Calculated properties

bixbyite indium oxide in Ia-3, cubic, N incorporated on the O sublattice neighboring Zn incorporated on the In sublattice (N$_{O}$–Zn$_{In}$), charge +3, spin 1/2, on the In site with 6 O at a mean 2.19 Å, about C1 symmetry, nucleus: In with 5 O at 2.07 to 2.17 Å, 3.69 Å from the atom with the most spin / DFT-HSE06 (remark: the isotropic part lacks core polarization) / isotropic part of the ¹¹⁵In hyperfine interaction -6.39 MHz / anisotropic ¹¹⁵In hyperfine interaction constant b (A∥ = a + 2b) 0.42 MHz